Simulation summary

crystal, symmetry, system, method, remark, overall reaction energy per atom removed [eV]
ScF₃ in its bulk form, Pm-3m, etch reaction ScF3(s) + 2 CO(g) → ScF3(CO)2(g), HSE06-D3(BJ)//r2SCAN+rVV10, only r2SCAN+rVV10 has a lab check's verdict, 2.65
amorphous HfO₂ (6.7 F nm⁻²), -, "reaction Hf* + 4 F* + 4 SiBr4(g) → Hf vacancy + HfBr4(g) + 4 SiFBr3(g) at a top Hf atom (originally bonded to 5 F and 1 O), A = 1.19 nm² per surface cell", r2SCAN+rVV10, "this method missed its lab check on which materials etch; one patch of a glass that a learned potential made; the surface is metastable, as it has a lower form", 2.88
AgCl(100), -, "reaction Ag* + Cl* + CH4(g) → Ag vacancy + Ag(CH3)(g) + HCl(g) at a top Ag atom (originally bonded to 4 Cl), 1.81 nm² cell", r2SCAN+rVV10, "this method missed its lab check on which materials etch; the whole slab distorted, so it may not be the real surface", 4.55
HfOF₂ in the amorphous phase, -, "reaction Hf* + 4 F* + 4 CH4(g) → Hf vacancy + Hf(CH3)4(g) + 4 HF(g) at a top Hf atom (originally bonded to 6 F), A = 1.39 nm² per surface cell", rev-vdW-DF2//r2SCAN+rVV10, r2SCAN+rVV10 missed its lab check on which materials etch; one site of one small amorphous model, 11.87
α-AlF₃(011̄2) plus one AlF₃ unit, -, "reaction Al* + 3 F* + 3 H(Me2amd)(g) → Al(Me2amd)3(g) + 3 HF(g) (Me2amd = N,N'-dimethylacetamidinate) at the added Al atom (originally bonded to 5 F), A = 1.92 nm² per surface cell", rev-vdW-DF2//r2SCAN+rVV10, r2SCAN+rVV10 missed its lab check on which materials etch, 3.78
LaF₃ in its bulk form, P-3c1, etch reaction LaF3(s) + 2 iPrOH(g) → LaF(OiPr)2(g) + 2 HF(g), rev-vdW-DF2//r2SCAN+rVV10, only r2SCAN+rVV10 has a lab check's verdict, 5.14
(001) SnF₄, -, "reaction Sn* + 4 F* + 2 pyridine(g) → Sn vacancy + SnF4(py)2(g) (py = pyridine) at a top Sn atom (originally bonded to 6 F), A = 1.65 nm² per surface cell", ωB97M-V//r2SCAN+rVV10, not checked against measurements, 1.67
fluorinated α-Al₂O₃(0001) with 10.2 F/nm², -, "reaction Al* + 3 F* + PMe3(g) → Al vacancy + AlF3(PMe3)(g) at a top Al atom (originally bonded to 3 F and 3 O), rebuilt surface, 1.37 nm² simulation cell", RPBE//r2SCAN+rVV10, "not checked against measurements; the starting site has a lower form; the surface has many rebuilt forms, and lower ones may exist", 1.53
HfF₄ in the amorphous phase, -, "reaction Hf* + 4 F* + 4 HCOOH(g) → Hf vacancy + Hf(HCOO)4(g) + 4 HF(g) at a top Hf atom (originally bonded to 6 F), A = 1.39 nm² per surface cell", rev-vdW-DF2//r2SCAN+rVV10, r2SCAN+rVV10 missed its lab check on which materials etch; one site of one small amorphous model, 3.14
(100) HfF₄, -, "reaction Hf* + 4 F* + 3 SiCl4(g) → Hf vacancy + HfFCl3(g) + 3 SiFCl3(g) at a top Hf atom (originally bonded to 6 F), A = 1.52 nm² per surface cell", r2SCAN+rVV10, this method missed its lab check on which materials etch, 2.58
"(010) surface of fluorinated β-Ga₂O₃, 11.6 F atoms/nm²", -, "reaction Ga* + 3 F* + HCl(g) → Ga vacancy + GaF2Cl(g) + HF(g) at a top Ga atom (originally bonded to 3 F and 2 O), A = 1.37 nm² per surface cell", RPBE//r2SCAN+rVV10, "r2SCAN+rVV10 missed its lab check on which materials etch; the surface is metastable, as it has a lower form", 1.81
β-ZrF₄(100) with one added ZrF₄ unit, -, "reaction Zr* + 4 F* + H(Me2amd)(g) → ZrF3(Me2amd)(g) + HF(g) (Me2amd = N,N'-dimethylacetamidinate) at the added Zr atom (originally bonded to 6 F), A = 1.54 nm² per surface cell", RPBE//r2SCAN+rVV10, r2SCAN+rVV10 missed its lab check on which materials etch, 0.35
CoCl₂ in its bulk form, R-3m, etch reaction CoCl2(s) + 2 H2(g) → CoH2(g) + 2 HCl(g), HSE06-D3(BJ)//r2SCAN+rVV10, only r2SCAN+rVV10 has a lab check's verdict, 5.49
ZnO in its bulk form, P63mc, etch reaction ZnO(s) + 2 HCl(g) + 2 N2H4(g) → ZnCl2(N2H4)2(g) + H2O(g), ωB97M-V//r2SCAN+rVV10, only r2SCAN+rVV10 has a lab check's verdict; the last uptake includes an O atom's return to its site, -1.99
InF₃ in its bulk form, R-3c, etch reaction InF3(s) + C2H6(g) → InF2(C2H5)(g) + HF(g), HSE06-D3(BJ)//r2SCAN+rVV10, only r2SCAN+rVV10 has a lab check's verdict, 3.66
"SnO₂(110) (rutile, fluorinated, F coverage 9.3 nm⁻²)", -, "reaction Sn* + 4 F* + 2 SiCl4(g) → Sn vacancy + SnF2Cl2(g) + 2 SiFCl3(g) at a top Sn atom (originally bonded to 5 O and 1 F), A = 1.29 nm² per surface cell", ωB97M-V//r2SCAN+rVV10, r2SCAN+rVV10 missed its lab check on which materials etch; sensitive to the slab's thickness, 4.10
Cu₂O in its bulk form, Pn-3m, etch reaction 1/2 Cu2O(s) + CH3OH(g) → Cu(OCH3)(g) + 0.5 H2O(g), RPBE//r2SCAN+rVV10, only r2SCAN+rVV10 has a lab check's verdict, 2.14
MgCl2(10-14), -, "reaction Mg* + 2 Cl* + 2 THF(g) → Mg vacancy + MgCl2(THF)2(g) at a top Mg atom (originally bonded to 5 Cl), 1.56 nm² cell", RPBE//r2SCAN+rVV10, not checked against measurements, 0.41
F-terminated m-ZrO₂(1̄11) (18.0 F nm⁻²), -, "reaction Zr* + 4 F* + CH3OH(g) → Zr vacancy + ZrF3(OCH3)(g) + HF(g) at a top Zr atom (originally bonded to already come out onto the surface, 6.4 Å from its site, and has 6 F), rebuilt surface, 1.33 nm² simulation cell", ωB97M-V//r2SCAN+rVV10, "r2SCAN+rVV10 missed its lab check on which materials etch; the surface has many rebuilt forms, and lower ones may exist; the surface is metastable, as it has a lower form", 2.89
ZnF2(110), -, "reaction Zn* + 2 F* + CH4(g) → Zn vacancy + ZnF(CH3)(g) + HF(g) at a top Zn atom (originally bonded to 5 F), 1.65 nm² cell", r2SCAN+rVV10, this method missed its lab check on which materials etch, 4.65
bulk CuI, F-43m, etch reaction CuI(s) + HNMe2(g) → Cu(NMe2)(g) + HI(g), rev-vdW-DF2//r2SCAN+rVV10, only r2SCAN+rVV10 has a lab check's verdict, 3.98
"fluorinated monoclinic ZrO2(-111), with 18.0 F per nm²", -, "reaction Zr* + 4 F* + 3 HBr(g) → Zr vacancy + ZrFBr3(g) + 3 HF(g) at a top Zr atom (originally bonded to already come out onto the surface, 6.4 Å from its site, and has 6 F), in a rebuilt form of the surface, 1.33 nm² cell", RPBE//r2SCAN+rVV10, "r2SCAN+rVV10 missed its lab check on which materials etch; the surface has many rebuilt forms, and lower ones may exist; the surface is metastable, as it has a lower form", 1.60
(101̄4) NiCl₂, -, "reaction Ni* + 2 Cl* + 2 PF3(g) → Ni vacancy + NiCl2(PF3)2(g) at a top Ni atom (originally bonded to 5 Cl), A = 1.44 nm² per surface cell", RPBE//r2SCAN+rVV10, not checked against measurements, 0.32
solid Ru, P63/mmc, etch reaction Ru(s) + 2 HCl(g) + 2 PMe3(g) → RuCl2(PMe3)2(g) + H2(g), RPBE//r2SCAN+rVV10, only r2SCAN+rVV10 has a lab check's verdict, -0.72
MnCl2(10-14), -, "reaction Mn* + 2 Cl* + 2 CH4(g) → Mn vacancy + Mn(CH3)2(g) + 2 HCl(g) at a top Mn atom (originally bonded to 5 Cl), 1.58 nm² cell", r2SCAN+rVV10, this method missed its lab check on which materials etch, 7.26
sixfold-coordinated site on GaF₃(011̄2), -, "reaction Ga* + 3 F* + HCl(g) → Ga vacancy + GaF2Cl(g) + HF(g) at a top Ga atom (originally bonded to 6 F), A = 2.01 nm² per surface cell", rev-vdW-DF2//r2SCAN+rVV10, r2SCAN+rVV10 missed its lab check on which materials etch, 3.22
F-covered bixbyite Y₂O₃(111) with 3.1 F atoms per nm², -, "reaction Y* + 3 F* + HCl(g) → Y vacancy + YF2Cl(g) + HF(g) at a top Y atom (originally bonded to 3 O and 3 F), A = 1.94 nm² per surface cell", RPBE//r2SCAN+rVV10, r2SCAN+rVV10 missed its lab check on which materials etch, 6.15
bare CaO(100), -, "reaction Ca* + 2 H(Me2amd)(g) → Ca vacancy holding 2 H + Ca(Me2amd)2(g) (Me2amd = N,N'-dimethylacetamidinate) at a top Ca atom (originally bonded to 5 O), 1.37 nm² cell", RPBE//r2SCAN+rVV10, r2SCAN+rVV10 missed its lab check on which materials etch, 0.97